Computed values

Calculations on Cs2Hg3Te2Se2 (space group Iba2) with DFT (PBE) yield a density of 6.19 g/cm³, an energy above competing phases of -2 meV/atom and a cohesive energy of 1.91 eV/atom. With DFT (PBE), we obtain for Cu15Mn2Ce2 (space group R-3m, rhombohedral) a volume of 14 Å³ per atom. With r2SCAN meta-GGA, we obtain for InGd (space group P4/mmm, tetragonal) a bulk modulus of 58 GPa. With r2SCAN meta-GGA, we obtain for CeAgCs2Br6 (space group Fm-3m, cubic) a largest atomic moment of 1.01 μB, a magnetisation of 0.03 T and a lead of parallel spins over the best other order of 0.0 meV per magnetic atom. With r²SCAN+U+rVV10, we obtain for MnBF5 (space group P4/n, tetragonal) a net moment of 0.0 μB per atom. With DFT (PBE), we obtain for ScTmS2 (space group P-3m1, trigonal) a shear modulus of 57 GPa and a Young's modulus of 144 GPa. Calculations on HgIBr (space group P21/m) with r²SCAN+D4 yield an energy of formation of -0.4 eV per atom. With r²SCAN+D4, we obtain for BiIrTe (space group P213) a net moment of 0.0 μB per atom. With r²SCAN+rVV10, we obtain for sodium nickel fluoride (NaNiF3) (space group Pm-3m, cubic) an energy of formation of -2.5 eV per atom. Calculations on Al2CdLi2Te5 (space group C2, monoclinic) with DD-r²SCANH with spin-orbit coupling yield an excess of the least direct gap over the band gap by DD-r2SCANH of 0.01 eV. Calculations on Ge2SiO6 (space group Cm, monoclinic) with r²SCAN+rVV10 yield an energy of formation of -2.2 eV per atom. With DFT (PBE), we obtain for AlZn2Ni3 (space group P4/mmm, tetragonal) a volume of 12 Å³ per atom. Calculations on MnCoSe2 (space group R3m, rhombohedral) with HSE06+D3 yield an energy of formation of -0.9 eV per atom. Calculations on Ta2CaB6 (space group P6/mmm, hexagonal) with DFT (PBE) yield an energy of formation of -0.6 eV per atom. Calculations on LaCa2SbO6 (space group P21/c, monoclinic) with r2SCAN meta-GGA yield an energy of formation of -2.9 eV per atom. With r2SCAN meta-GGA, we obtain for Fe2Cu3Te2O12 (space group P1, triclinic) an energy of formation of -1.0 eV per atom. Calculations on PdAu2Cl4 (space group C2/m) with r²SCAN+rVV10 yield a calculated least direct gap of 1.53 eV. With r²SCAN+rVV10, we obtain for Fe5TiSi2 (space group R-3m, rhombohedral) a largest atomic moment of 2.83 μB, a magnetisation of 0.54 T, a size of the spin polarisation at Fermi level of 95 % and a lead of parallel spins over the best other order of 526 meV per magnetic atom. Calculations on LiCuCoF6 (space group Pc) with r2SCAN meta-GGA yield a net moment of 0.0 μB per atom. Calculations on MnSe (space group P4/nmm) with r2SCAN meta-GGA yield a largest atomic moment of 4.11 μB, a magnetisation of 0.00 T and a lead of parallel spins over the best other order of -352.6 meV per magnetic atom. Calculations on Cs2SiIF5 (space group P-6m2) with a learned potential, harmonic, on a structure that the potential relaxed and DFT didn't yield a lowest optical phonon at Γ (negative if imaginary) by a learned potential of -69 cm⁻¹, a highest phonon at Γ without the LO shift by a learned potential of 908 cm⁻¹, a lowest phonon among the waves that double the cell (negative if imaginary) by a learned potential of -68 cm⁻¹, a most imaginary phonon (negative, or 0 if there is none) by a learned potential of -69 cm⁻¹ and a top of the phonon spectrum by a learned potential of 951 cm⁻¹. Calculations on TaScB4 (space group P6/mmm, hexagonal) with r2SCAN meta-GGA yield a net moment of 0.0 μB per atom. With HSE06 hybrid DFT, we obtain for TiBeLi2O4 (space group Pc, monoclinic) a calculated band gap of 6.5 eV. With r2SCAN meta-GGA, we obtain for SrZrO3 (space group R-3) a net moment of 0.0 μB per atom.